DFT (PBEsol) predicts that NaFe2Sb2 (I4/mmm, tetragonal) (-0.8% uniaxial strain parallel to [100]) has a volume of 20.5 Å³ per atom.
MACE-MPA-0 (machine-learned potential) predicts that Ti3InO (Cmcm) (remark: without LO-TO splitting) has a highest zone-center phonon of 448 cm⁻¹.
rev-vdW-DF2 predicts that ordered Ta2Se0.25S0.75 (I4mm, tetragonal) (P = 12 GPa) has a density of states within about 0.4 eV of the Fermi level of 0.489 states/eV per atom.
vdW-DF2 gives RbCrTeO6 (P312, trigonal) a calculated band gap of 0.41 eV.
DFT (PBEsol) gives ordered SrMg0.25Zn0.75Ge (Imm2, orthorhombic) an elastic Debye temperature of 306.3 K.
Stillinger-Weber (force field) gives ordered ZnS0.25Se0.5Te0.25 (Pmm2, orthorhombic) a volume of 23.5 Å³ per atom.
r2SCAN meta-GGA predicts that PdNi6In3Sn2 (P-3m1, trigonal) has a volume of 14.8 Å³ per atom.
DFT (PBEsol) predicts that Ti3ZrBi2P2 (P3m1) has a volume of 19.0 Å³ per atom.
DFT (PBEsol) gives Pb2AlGaSn2H2 (P3m1) a formation energy of 0.15 eV per atom.
r2SCAN meta-GGA gives aluminum selenide (Al2Se3) (Pna2_1, orthorhombic) (+0.8% uniaxial strain parallel to [100]) a hole mass (harmonic mean over directions) of 0.395 m_e, an energy relative to the unstrained cell of 0.374 meV/atom and a uniaxial stress, positive in tension of 0.732 GPa.
CHGNet 0.3.0 (machine-learned potential) gives SrCuO2 (Cmcm, orthorhombic) (-1.2% uniaxial strain parallel to [001]) a volume of 14.6 Å³ per atom.
PET-OMat-S (machine-learned potential) predicts that Mn6NiAl (Pm-3, cubic) has a shear modulus (Hill average) of 97.33 GPa, a Young's modulus (Hill average) of 244.5 GPa, an elastic constant C11 of 344.4 GPa, an elastic constant C12 of 78.16 GPa, an elastic constant C44 of 78.78 GPa and a Poisson's ratio (Hill average) of 0.256.
LDA (VWN) predicts that Ca2Co3Cd (R-3m, rhombohedral) (uud state) has a calculated band gap of 0.00 eV.
r2SCAN meta-GGA gives Pd8Sn3 (C2/m, monoclinic) an elastic Debye temperature of 242.9 K.
r2SCAN meta-GGA predicts that CdZn3Se3Te (Ima2) has a hole mass (harmonic mean over directions) of 0.267 m_e and an energy relative to the R3m order of 3.276 meV/atom.
r2SCAN meta-GGA gives LuInPbCl6 (P312, trigonal) a formation energy of -1.80 eV per atom.
SevenNet-0 (machine-learned potential) gives TiFe2Ge (Fm-3m, cubic) (with the lattice vectors of HfFe2Ge) a longitudinal speed of sound in a polycrystal of 4.122 km/s, a transverse speed of sound in a polycrystal of 1.734 km/s and an elastic Debye temperature of 245.2 K.
r2SCAN meta-GGA gives Ga4N2AsSb (Pmm2, orthorhombic) a volume of 18.4 Å³ per atom.
r2SCAN meta-GGA gives Nb5V2 (R-3m, rhombohedral) a volume of 16.7 Å³ per atom.
GW (G0W0 from PBEsol) predicts that xenon tetrafluoride (XeF4) (I4/m, tetragonal) (P = 4 GPa) has a calculated band gap of 6.63 eV.
optB88-vdW gives ZrNi3Ge2Si2 (Pm) a density of states within about 0.2 eV of the Fermi level of 0.392 states/eV per atom.
DFT (PBEsol) gives AuCd4 (I4/m, tetragonal) (with the lattice vectors of AuAg4) a calculated band gap of 0.00 eV.
PET-OMat-S (machine-learned potential) predicts that Fe2Co3Pt (P-3m1, trigonal) (remark: without LO-TO splitting) has a highest zone-center phonon of 260 cm⁻¹.
BEEF-vdW predicts that RhCo4Ga5 (P4/mmm) (+1% uniaxial strain along [001]) has a magnetic moment of 0.07 μB per atom.